First-principles data

TaNbSe2Cl2 (space group Pmn21) was studied in HSE06 hybrid DFT, where its calculated band gap E$_{g}$ equals 1.32 eV. Within r2SCAN+rVV10, monoclinic strontium hexaborate (space group Cm, monoclinic) is found to have a wavenumber of the lowest optical phonon at the Γ point of -48 1/cm and a highest zone-centre vibrational frequency including the LO shift of 1472 1/cm. Within r2SCAN meta-GGA, orthorhombic PdLi$_{2}$H$_{3}$ (space group Immm, orthorhombic) is found to have a volume of 9.1 Å3/atom. Within PBEsol, for the best-conducting or the mean polarisation, orthorhombic AlCo$_{2}$B$_{2}$ (space group Cmmm, orthorhombic) (wavelength: 450, thickness: 10) is found to have an energy ħω_pl of the lowest plasma resonance (highest-conductivity or mean polarisation) of 23.15 eV. BaPdPbBi (space group Cmcm) was studied in DFT (PBEsol), where its ω$_{ln}$ equals 5.6 meV, its intrinsic London penetration depth equals 76 nm, its clean-limit coherence length equals 239 nm, its superconducting gap anisotropy on the Fermi surface equals 31 % and its λ⟨ω²⟩ equals 40 meV². monoclinic TiTeSe (space group P2$_{1}$/m, monoclinic) was studied in r2SCAN meta-GGA, where its spin polarization P of the electric current (P < 0 for minority spin) equals 0.0 %. tetragonal Ag$_{2}$Ba$_{3}$ (space group I4/mmm, tetragonal) was studied in r2SCAN meta-GGA, where its formation energy equals -0.19 eV/atom. hexagonal BeLaSi (space group P6$_{3}$/mmc, hexagonal) was studied in r2SCAN meta-GGA, where its net magnetic moment μ equals 0.19 Bohr magnetons per atom. Within r2SCAN meta-GGA, hexagonal Ni$_{3}$Sc$_{2}$Si (space group P6$_{3}$/mmc, hexagonal) is found to have a density of 5.98 g/cc, an energy relative to the most stable decomposition products of -37 meV atom⁻¹, a cohesive energy E$_{c}$ of 5.18 eV/atom and a D(E$_{F}$) of 0.45 per eV per atom. Within r2SCAN meta-GGA, trigonal Al$_{2}$LiKSb$_{2}$ (space group P3m1, trigonal) is found to have a density of 3.42 g/cc, an energy relative to the most stable decomposition products of 53 meV atom⁻¹ and a cohesive energy E$_{c}$ of 2.89 eV/atom. BeGaAlSe4 (space group I-4) was studied in Boltzmann equation in r2SCAN, where its ratio of coherence conductivity κ$_{c}$ to total lattice thermal conductivity κ$_{L}$ at 300 K (BTE with the r2SCAN functional) equals 0.0 %, its κ$_{l}$,avg (300 K, phonon BTE, r2SCAN) equals 12.99 W/m-K, its κ$_{L}$,max/κ$_{L}$,min (r2SCAN, 300 K) equals 1.2, its minimum over directions of the r2SCAN lattice thermal conductivity (LTC) at 300 K equals 12.08 W/m-K and its mean fractional phonon linewidth ⟨Γ/ω⟩ at T = 300 K from r²SCAN equals 0.6 %. orthorhombic SrLiN (space group Pnma, orthorhombic) was studied in r2SCAN, of the electrons alone, where its optical anisotropy Δn equals 0.015 and its n equals 2.390. tetragonal Th$_{2}$Y (space group I4/mmm, tetragonal) was studied in r2SCAN meta-GGA, where its density equals 9.39 g/cc, its energy relative to the most stable decomposition products equals 53 meV atom⁻¹, its cohesive energy E$_{c}$ equals 5.28 eV/atom and its D(E$_{F}$) equals 1.13 per eV per atom. CaAc2Te7 (space group Pmmn) was studied in r2SCAN+rVV10, where its net magnetic moment μ equals 0.00 Bohr magnetons per atom. Within r2SCAN meta-GGA, tetragonal Tl$_{5}$Mg$_{2}$Li (space group P4/mmm, tetragonal) is found to have a density of 8.97 g/cc, an energy relative to the most stable decomposition products of 41 meV atom⁻¹, a cohesive energy E$_{c}$ of 1.97 eV/atom and a D(E$_{F}$) of 0.38 per eV per atom. K2SnO3 (space group Cmc21) was studied in r2SCAN meta-GGA, where its hydrostatic piezoelectric coefficient d$_{h}$ equals 0.9 pC/N, its minimum principal strain per unit electric field along the polar axis equals -11.5 pC/N, its highest piezoelectric charge constant in shear equals 26.9 pC/N and its largest squared coupling factor of the thickness-shear mode equals 9.0 %. rhombohedral germanium oxide (space group R3, rhombohedral) was studied in HSE06 hybrid DFT, where its calculated band gap E$_{g}$ equals 5.76 eV. When GeO2 (rutile, P42/mnm) is measured, the band gap is 4.6 eV. rhombohedral Sn$_{4}$Sb$_{3}$ (space group R$\bar{3}$m, rhombohedral) was studied in r2SCAN meta-GGA, where its phonon-limited electrical resistivity at 300 K in the lowest-resistivity direction equals 14.46 μΩ cm, its ρ$_{max}$/ρ$_{min}$ over crystal directions equals 2.32, its electrical resistivity due to phonon scattering at 77 K, calculated with Ziman's formula and the r2SCAN functional equals 3.75 μΩ cm, its temperature coefficient of resistivity (TCR) due to electron-phonon scattering at 300 K, calculated with r2SCAN equals 0.343 % per K, its electron transport lifetime τ$_{tr}$ at 300 K (Drude model, r2SCAN) equals 8.6 fs and its plasma energy ħω_p (r2SCAN) equals 5.64 eV. LiInI (space group P-1) was studied in r2SCAN+rVV10, where its formation energy equals -0.82 eV/atom. Within r2SCAN meta-GGA, BaPtC3 (space group P6/mmm) is found to have an electron-phonon resistivity at 300 K of 6.5 μΩ cm. trigonal InPt$_{2}$Sb (space group P$\bar{3}$m1, trigonal) was studied in phonons alone in r2SCAN, at 300 K, where its electron MFP at 300 K from r²SCAN equals 9.6 nm. Within r2SCAN meta-GGA, Nb2In7C (space group P-3m1) is found to have a volume of 21.8 Å3/atom. tetragonal HfMgCs$_{2}$O$_{4}$ (space group I$\bar{4}$, tetragonal) was studied in r2SCAN meta-GGA, where its optical permittivity ε$_{opt}$ equals 3.04, its wavenumber of the lowest optical phonon at the Γ point equals 51 1/cm and its highest zone-centre vibrational frequency including the LO shift equals 796 1/cm. Within r2SCAN meta-GGA, trigonal AlLi$_{8}$N (space group P3m1, trigonal) (wavelength: 800, thickness: 10) is found to have a flat-surface solar absorptance of 10 %, a daylight transmittance at a film thickness of 10 nm of 75 % and an absolute reflectance anisotropy between polarizations at 800 nm of 10 points.